Crystal  Symmetry  Functional  Remark  Result
trigonal Au₂AgGa₂  P3̄m1  AM05  -  formation energy -0.12 eV/atom
trigonal MgLaNi₂P₂  P3̄m1  HSE06  without LO-TO splitting  highest zone-center phonon frequency 321 cm-1
monoclinic PbZn₃TeSSe₂  Cm  PBEsol  -  volume 25.1 Å³/atom
BaSr2TiSn2O9  P3m1  G0W0+BSE  -  binding energy of the lowest direct exciton 0.876 eV; refractive index at 589 nm with excitons 2.151